DFT results

amorphous oxide of In and Ga in the atomic ratio 1:2, O atom (bonded to 2 In and 1 Ga; 3.68 Å from the defect) at an O vacancy (charge 0; the missing O was bonded to 1 In and 2 Ga; nearest metals Ga at 1.4 Å, Ga at 2.0 Å, In at 2.1 Å, Ga at 3.4 Å and Ga at 3.4 Å) / r2SCAN (remark: not checked against measurements; a learned potential made the glass; with the core hole its sign may differ) / O 1s binding energy shift without final-state effects, relative to the O average in the defect-free film 0.18 eV / ΔEB(O 1s, initial state) with respect to the same site in the defect-free cell -0.11 eV
InGaZnO4 in the amorphous phase, O atom (bonded to 1 Ga and 3 Zn; 3.91 Å from the defect) at an O vacancy (charge +2; the missing O was bonded to 2 In and 2 Zn; nearest metals Zn at 2.1 Å, In at 2.3 Å, In at 2.4 Å, Zn at 2.6 Å and Ga at 3.2 Å) / r2SCAN (remark: such values missed their lab check; a learned potential made the glass) / electric quadrupole coupling constant C_Q of the O-17 nucleus -3.12 MHz / quadrupolar asymmetry 0.47
hydrolytic cleavage of the Si-Si bond of SiH2(OH)-Si(OH)3 in liquid water (cluster model for Si), associative reaction in pure water with 3 more waters included explicitly / DLPNO-CCSD(T)/CBS//B3LYP-D4 plus ωB97M-V/SMD solvation (remark: this method missed its lab check; the change with temperature is unreliable) / common logarithm of the transition-state theory (TST) rate per bond per second in pure water at 80 °C -7.9 / common logarithm of the transition-state theory (TST) rate per bond per second in pure water at 160 °C -5.8
Si(100)-(2×1):H with one H per dimer atom, AsH3 adsorbed, at a gas pressure of 10 Pa, in a 1.18 nm² simulation cell / transition-state theory on ωB97M-V//r²SCAN+rVV10 (remark: not checked against measurements) / common logarithm of the fraction of sites occupied by the intact molecule at equilibrium at 250 °C, disregarding reactions -8.5
reaction dmap* → CH3N(CH2)CH2CH(CH3)O* + H* on Ni-terminated δ-Ni2Si(100) (axes b < a < c), dmap: 1-dimethylamino-2-propoxide / rev-vdW-DF2 (remark: not checked against measurements) / reaction energy with each species adsorbed separately 0.41 eV
gaseous [FeCl3]2 / ωB97M-V//PBE0-D3(BJ) (remark: spin-contaminated; a ground state's spin is unsure) / energy of the undecet relative to the singlet 5.2 kJ/mol
PdF4 [#43] / RPBE//rev-vdW-DF2 (remark: not checked against measurements; counts from a falsely ferromagnetic state of an element) / formation energy from the elements -1.08 eV per atom
Ga2O3 in the amorphous phase, O atom (bonded to 3 Ga; 3.39 Å from the defect) at interstitial H (charge -1; as a hydroxyl; nearest metals Ga at 2.5 Å, Ga at 2.5 Å, Ga at 2.8 Å, Ga at 3.0 Å and Ga at 3.0 Å) / r2SCAN (remark: such values missed their lab check; a learned potential made the glass; metals trap two of the electrons, and in HSE06 such forms are almost never as stable as charge +1; includes a lasting rearrangement of the glass) / electric quadrupole coupling constant C_Q of the O-17 nucleus 4.08 MHz / quadrupolar asymmetry 0.56
amorphous SiO2 with a surface OH density of 4.1 nm⁻², band of the bend of CH bonded to two C (the 3rd highest in wavenumber of 6 such; 2 modes per cell) at the reacting site after the step O-H* + SiPh(OMe)3 → O-SiPh(OMe)2* + MeOH, computational cell 1.5 nm² in area / r²SCAN+rVV10 (remark: such values missed their lab check in r2SCAN+rVV10; one small patch, and a learned potential made the glass; the product may have lower forms) / harmonic band position averaged over modes with intensities as weights 1195 1/cm / ν̃_harm with H replaced by ²H 872 1/cm
gas-phase reaction [ZnMe(NEtMe)]2 → 2 ZnMe(NEtMe) / PBE0-D3(BJ) (remark: not checked against measurements) / enthalpy of dissociation at 298 K 126.7 kJ mol⁻¹ / entropy change of the reaction at 298 K and 1 bar 197 J/(mol K)
gas-phase reaction AsH2(NiPr2) → AsH3 + iPrN=CMe2 / CCSD(T)//PBE0-D3(BJ) (remark: not checked against measurements) / reaction enthalpy at 298 K 27.0 kJ mol⁻¹
ligand-exchange pathway from VOCl3 + Al(CH3)3 to VO(CH3)Cl2 + Al(CH3)2Cl in the gas phase / PW6B95-D3(BJ)//ωB97X-D3(BJ) (remark: not checked against measurements) / activation enthalpy ΔH‡ at 298 K for the singlet pathway from isolated reactants -37.3 kJ mol⁻¹
Ni3La2 [#64], r2SCAN-relaxed structure, a < c < b / PBEsol + Boltzmann transport with a constant mean free path (remark: the same calculation in r2SCAN missed its lab check; the mean Hall coefficient's sign depends on the scattering that is assumed) / ordinary RH (B ∥ a, B → 0, 295 K) -0.405 ×10⁻¹⁰ m³/C / ordinary RH (B ∥ b, B → 0, 295 K) 1.31 ×10⁻¹⁰ m³/C / ordinary Hall resistivity per unit field ρH/B at 295 K for weak B along c (negative for electron-like conduction) -2.71 ×10⁻¹⁰ m³/C / ordinary RH at 295 K (low-field limit, directional average, negative if electron-like) -0.599 ×10⁻¹⁰ m³/C
hydroxylated bixbyite Y2O3(111) surface with 3.1 bridging OH groups per nm², Cl atom (in ClMoO2; bonded to Mo) of the adsorbed product of the step O-H* + MoO2Cl2 → O-MoO2Cl* + HCl, areal coverage of 0.52 per square nanometer / r²SCAN ΔSCF on r²SCAN+rVV10 geometries (remark: its lab check passed, but had no case like this; the product may have lower forms; less sure, as electrons probably drifted into a level that the hole pulls down) / binding energy Eb of the chlorine 2p3/2 level with respect to the vacuum level of the surface without adsorbates (calibrated to one measured line) 204.57 eV
adsorbate-free W(110) surface, ordered monolayer of the alcohol C18H38O (R-OH → RO* + ½ H2, R = octadecyl), packing density 4.04 molecules/nm², 2 per supercell / r²SCAN+rVV10 on rev-vdW-DF2 geometries (remark: not checked against measurements) / average reaction energy per adsorbate (uncoated surface and gas as reference, negative = favourable) -3.13 eV / work function of the unfunctionalized surface 5.02 eV
one Mg adatom on unsupported graphene with a double vacancy whose 4 dangling bonds are each capped by one H / HSE06+rVV10 on r²SCAN+rVV10 geometries (remark: not checked against measurements) / activation energy for penetration of the sheet from the site where it lands 1.72 eV
rearranged form of bare β-Si3N4(0001), periodic surface cell, 1.50 nm² in area / r²SCAN+rVV10 / vacuum-referenced VBM of the slab's upper half -6.38 eV / LUMO energy of the top half of the slab with respect to the vacuum level -3.11 eV
a-In–Ga–Zn–O with cation ratio In:Ga:Zn = 5:1:6, O atom (bonded to 2 In and 1 Zn; 2.68 Å from the defect) at interstitial H (charge -1; as a hydroxyl; nearest metals In at 2.6 Å, Zn at 2.6 Å, In at 2.7 Å, Zn at 2.7 Å and In at 2.8 Å) / LAK on r²SCAN geometries (remark: such values missed their lab check; a learned potential made the glass; the structure isn't a minimum in HSE06; it may ionize in a larger cell; metals trap two of the electrons, and in HSE06 such forms are almost never as stable as charge +1) / electric quadrupole coupling constant C_Q of the O-17 nucleus 4.72 MHz
adsorbed NH2 on Ru(0001) with preadsorbed CH at 9.8 per nm², slab area 1.02 × 10⁻¹⁴ cm² per cell / rev-vdW-DF2 / sum of net atomic Bader charges over the adsorbate -0.31 e / Δφ on adsorption -0.28 eV / upper end of the adsorbate's harmonic vibrational spectrum 3404 1/cm
2H-WSe2, interstitial P atom (P_i) / DD-RSH-CAM (remark: a lower state may be missing; this method missed its lab check) / upper limit of the stable charge-state range 0.00 e / lower end of the stable charge-state range -1 e
two-atom system of uncharged O and Re in free space, lowest-energy state found, with respect to the isolated atoms / scalar-relativistic r²SCAN (remark: not checked against measurements; lacks spin-orbit coupling, which matters here) / interaction energy at a separation of 1.4 Å -2.731 eV / interaction energy at a separation of 1.5 Å -4.729 eV
clean Cu(111) surface versus an a-SiO2 surface with 4.1 OH groups per nm², initial uptake of dichlorobis(cyclopentadienyl)hafnium after the inhibitor butanethiol (100 Pa; a layer with a one-molecule gap in each cell wherever it stays), p_precursor = 10 Pa / transition-state theory on optB88-vdW//r²SCAN+rVV10 (no better than guessing on published processes) (remark: r2SCAN+rVV10 missed its lab check on sticking probabilities; first steps on ideal surfaces, not a film's selectivity; one patch of a glass that a learned potential made; the limits are for a further step that takes 1 s or no time; the reference surface relaxed to a lower form; the slab has a lower form; this approach missed its lab check on selectivity; uptake on Cu(111) is rough; uptake on SiO2 may be too low) / lower bound on log10(r_uptake on Cu(111) / r_uptake on SiO2) at 150 °C -26.7 / lower bound on log10(r_uptake on Cu(111) / r_uptake on SiO2) at 250 °C -22.7 / upper limit of log10(R_Cu(111)/R_SiO2) for uptake at 150 °C -22.1 / upper limit of log10(R_Cu(111)/R_SiO2) for uptake at 250 °C -17.5
dissociation of an isolated LaBr2 molecule into LaBr and Br⁻ upon capture of a free electron / ωB97M-V//ωB97X-D3(BJ) (remark: not checked against measurements; a ground state's spin is unsure; spin-contaminated) / 0 K thermochemical limit for the reaction 1.23 eV
wurtzite-type Al0.75Sc0.25N doped with zinc on 2.08% of the cation sites and oxygen on 2.08% of the anion sites, σ = 0, monodomain, single SQS configuration, Al35Sc12ZnN47O / LDA (remark: not checked against measurements) / elastic stiffness coefficient c11 (Voigt notation) 321 GPa / elastic stiffness coefficient c12 (Voigt notation) 153 GPa / elastic stiffness coefficient c13 (Voigt notation) 136 GPa / elastic stiffness coefficient c33 (Voigt notation) 230 GPa / elastic stiffness coefficient c44 (Voigt notation) 100 GPa